{"compound": "auricupride (Cu₃Au)", "method": "r2SCAN", "remark": "without LO-TO splitting", "highest optical phonon frequency at Γ [cm^-1]": 216}
{"compound": "CaMnSnO₄", "space_group": "No. 74", "method": "HSE06", "high-frequency dielectric constant": 3.47, "refractive index": 1.86, "birefringence Δn": 0.074, "reflectivity below the band gap": 0.091, "electronic polarizability volume [Å³ per formula unit]": 10.3}